According to r2SCAN+rVV10, a C atom (in C7H8OSi; bonded to H and 2 C; one of 5 alike) of the adsorbed product of the step O-H* + O-SiPh(OMe)2* → (O)2SiPh(OMe)* + MeOH (earlier: SiPh(OMe)3 binds at O-H and loses OMe as MeOH) on a-SiO<sub>2</sub> functionalized with OH at 4.1 groups/nm² (surface coverage 0.69 nm⁻²) (remark: one small patch, and a learned potential made the glass; the surface is metastable, as it has a lower form; the product may have lower forms) has a C-H bond distance of 1.08 Å, a d<sub>min</sub>(C–C) of 1.39 Å, a maximum bond distance r<sub>max</sub>(C–C) of 1.40 Å and a vertical position with respect to the top non-H surface atom prior to adsorption of 2.4 Å.
At the r2SCAN+rVV10 level, a C atom (bonded to 2 H, O and C) of intact adsorbed EtOH on Ru(0001)-p(2×2)-O (θ = 1/4, hcp sites) (surface coverage 0.99 nm⁻²) shows a C-H bond distance of 1.09 Å, a C-O bond distance of 1.45 Å, a length of the C–C bond of 1.51 Å and a vertical position with respect to the top non-H surface atom prior to adsorption of 2.1 Å.
At the r2SCAN+rVV10 level, a C atom (bonded to 2 H and 2 C) of intact adsorbed CpH on Ir(111) (clean surface) (surface coverage 0.98 nm⁻²) shows a C-H bond distance of 1.10 Å, a d<sub>min</sub>(C–C) of 1.51 Å, a maximum bond distance r<sub>max</sub>(C–C) of 1.53 Å and a vertical position with respect to the top non-H surface atom prior to adsorption of 2.8 Å.
According to r2SCAN+rVV10, a C atom (bonded to 3 H and C) of intact adsorbed EtCOOH on a-HfO<sub>2</sub> functionalized with OH at 6.7 groups/nm² (surface coverage 0.84 nm⁻²) (remark: one small patch, and a learned potential made the glass) has a C-H bond distance of 1.09 Å, a length of the C–C bond of 1.52 Å and a vertical position with respect to the top non-H surface atom prior to adsorption of -0.1 Å.
According to r2SCAN+rVV10, a C atom (bonded to 3 H and Pt) of intact adsorbed Pt(MeCp)Me3 on bare Mo(110) (coverage 0.89 per nm²) (remark: partly dissociated, with a bond stretched by over 18%) has a C-H bond distance of 1.09 Å, a C-Pt bond distance of 2.11 Å and a vertical position with respect to the top non-H surface atom prior to adsorption of 3.8 Å.
According to r2SCAN+rVV10, a C atom (in C2H6Ga; bonded to 3 H and Ga; one of 2 alike) of reacted GaMe3 (split into C2H6Ga (on Si) and CH3 (on Si)) on H-terminated Si(100)-(2×1) (one H per dimer atom) (surface coverage 0.85 nm⁻²) (remark: other products may be lower) has a C-H bond distance of 1.09 Å, a C-Ga bond distance of 1.97 Å and a vertical position with respect to the top non-H surface atom prior to adsorption of 3.5 Å.